LaYGa2In2 [P-3m1, no. 164] | PBEsol | heat of formation: -0.57 eV atom⁻¹
Ru3CdSiGe [I4/mmm, no. 139] | r²SCAN | heat of formation: -0.22 eV atom⁻¹